Calculated properties

- a-SiO2 with a surface OH coverage of 4.1 per nm², reaction [C4H12NSi]* + Ru(C6H6)(chd) → [C4H12NSi]Ru(C6H6)* + chd (Ru(C6H6)(chd) = (benzene)(1,3-cyclohexadiene)ruthenium) at a full inhibitor layer of bis(dimethylamino)dimethylsilane (bound by SiMe2(NMe2)2 + H* → SiC4H12N* + C2H7N; 2.1 per nm²), less one molecule per cell,, 1.45 nm² of surface per supercell: rev-vdW-DF2//r2SCAN+rVV10 (remark: not checked against measurements; one patch of a glass that a learned potential made; the reference layer relaxed to a lower form; the slab has a lower form) reaction energy (from the separated reactants to the separated products) 2.23 eV
- CH3NH2* -> CH3NH* + H* on IrSi(011) with Si termination, in the b < a < c setting: RPBE//rev-vdW-DF2 (remark: not checked against measurements) reaction energy (each species adsorbed separately) 0.08 eV
- zinc-blende ZnS(110), with one H2S for each top Zn, a third of them split into SH and H, surface S atom (bonded to 3 Zn; accepting an H bond from S; 1.9 Å below the surface's top heavy atom; one of 4 alike): HSE06 ΔSCF on r2SCAN+rVV10 geometries (remark: its lab check passed, but had no case like this; the surface is metastable, as it has a lower form) core-level S 2p3/2 binding energy (from the vacuum level, calibrated to one measured line) 166.08 eV, core-level S 2p3/2 binding-energy shift (relative to the substrate's own line) -0.28 eV
- monoclinic (P21/c) HfO2 with Nb on 6.25% of the cation sites and N on 3.12% of the anion sites, stress-free, one quasi-random Hf30Nb2O62N2 cell: PBEsol (remark: not checked against measurements) energy relative to the polar Pca21 phase -69.3 meV per formula unit
- Si(100)-(2×1), with one F on each dimer atom, etch step (*Si)GeF3 + *Si-F → *Si + *Si + GeF4(g) (GeF4 leaving, with a neighbour's F; once the site has reacted with 2 F2; Ge in place of the reacting Si atom), 1.18 nm² cell: transition-state theory on HSE06-D3(BJ)//r2SCAN+rVV10 (remark: r2SCAN+rVV10 missed its lab check on barriers) log10 of the rate constant of crossing the barrier in s⁻¹ (25 °C) -27.1, log10 of the rate constant of crossing the barrier in s⁻¹ (250 °C) -9.6, log10 of the rate constant of crossing the barrier in s⁻¹ (600 °C) -0.2
- overlayer of Al2O3 on (001)-oriented InAs terminated by indium atoms, As atom (bonded to 4 In at 2.63 to 2.64 Å; 8.2 Å into the InAs from the interface) in a stack: PBEsol ΔSCF on HSE06 geometries (remark: atoms' shifts narrowly missed their lab check; one small model of the interface) core-level As 3d binding-energy shift (relative to the mean line inside the InAs) -0.01 eV, initial-state part of the As 3d shift (relative to the mean line inside the InAs) -0.01 eV, final-state (screening) part of the As 3d shift (relative to the mean line inside the InAs) 0.00 eV
- protonolysis reaction MoO2F2(g) + N2H4(g) → MoO2(NH2NH)F(g) + HF(g): ωB97X-D3(BJ) reaction entropy at 298 K and 1 bar -17.5 J/(mol K), zero-point contribution to the reaction enthalpy -7.9 kJ/mol
- hexagonal GaN, point defect N_Ga, ground-state configuration in each charge state: DD-r2SCAN (remark: not checked against measurements) lowest principal value of the elastic dipole (positive if it expands the crystal) (charge +2, Fermi level at the valence band top) -9.4 eV, middle principal value of the elastic dipole (positive if it expands the crystal) (charge +2, Fermi level at the valence band top) -3.7 eV, highest principal value of the elastic dipole (positive if it expands the crystal) (charge +2, Fermi level at the valence band top) 12.9 eV
- hydroxylated monoclinic HfO2(-111), with 2.3 terminal OH and 2.3 bridging OH per nm², surface O atom (bonded to H and Hf, and to Zr of the adsorbate; 0.1 Å above the adsorbate-free surface's top heavy atom) beside the adsorbed product of the step O-H* + ZrCl4 → O-ZrCl3* + HCl, coverage 0.76 per nm²: r2SCAN ΔSCF on r2SCAN+rVV10 geometries (remark: its lab check passed, but had no case like this; the product may have lower forms) core-level O 1s binding energy (from the vacuum level of the adsorbate-free surface, calibrated to one measured line) 537.15 eV, core-level O 1s binding-energy shift (relative to the substrate's own line) 1.94 eV, initial-state part of the O 1s shift (relative to the substrate's own line) 0.99 eV, final-state (screening) part of the O 1s shift (relative to the substrate's own line) 0.95 eV
- monoclinic HfO2 (P21/c) alloyed with Sn at 3.12% of the metal sites, σ = 0, single SQS configuration, Hf31SnO64: PBEsol (remark: not checked against measurements) mean optical permittivity 4.95
- removal of NH2 from gaseous TiCl2(NH2) to leave TiCl2: ωB97M-V//ωB97X-D3(BJ) (remark: not checked against measurements) bond dissociation energy at 0 K 3.79 eV
- α-Al2O3, H_i–C_O pair, charge state 0, total spin 1/2, approximate point group C1: HSE06 net spin on all the Al atoms 0.10 electrons, net spin on all the C atoms 0.66 electrons, net spin on all the H atoms 0.07 electrons, net spin on all the O atoms 0.18 electrons
- TiN (space group Fm-3m), He trapped at a vacancy of N, He next to 3 Ti and 3 N: r2SCAN vibrational energy ħω of He in the fixed host (lowest of three modes) 60 meV, vibrational energy ħω of He in the fixed host (middle of three modes) 60 meV, vibrational energy ħω of He in the fixed host (highest of three modes) 60 meV
- clean (110) surface of tungsten, reaction AlMe3 → AlMe2* + Me* (AlMe3 = trimethylaluminium) at a full inhibitor layer of butanethiol (bound by BuSH → C4H9* + S* + ½ H2; 2.7 per nm²), 1.48 nm² of surface per supercell: optB88-vdW//r2SCAN+rVV10 (remark: not checked against measurements; the inhibitors move aside, over an unknown barrier) reaction energy (from the separated reactants to the adsorbed products) -0.93 eV
- SiH4(ads) on clean Ni(100), coverage 1.04 per nm², reacted: split into SiH (on Ni) and 3 × H (on Ni), 3 Si-H bonds opened: rev-vdW-DF2 shortest bond from adsorbate Si to surface Ni 2.20 Å
- a shorted capacitor of polar (Pca21) Hf0.5Zr0.5O2 (111) between Ru(0001) electrodes, 6 cation planes thick, ordered alloy, hcp Ru strained to fit the film, abrupt single-domain model, polarization counted from cubic fluorite, polarized from bottom to top, with one added O atom just above cation plane 5 from the bottom (by its place in the cubic fluorite), one per 45 Å², neutral cell, planes counted from the interface that the polarization points away from: r2SCAN+rVV10 (remark: not checked against measurements) defect-induced band shift relative to the Fermi level in cation plane 1 -0.04 eV, defect-induced band shift relative to the Fermi level in cation plane 2 -0.10 eV, defect-induced band shift relative to the Fermi level in cation plane 3 -0.16 eV, defect-induced band shift relative to the Fermi level in cation plane 4 -0.22 eV, defect-induced band shift relative to the Fermi level in cation plane 5 -0.31 eV, defect-induced band shift relative to the Fermi level in cation plane 6 -0.26 eV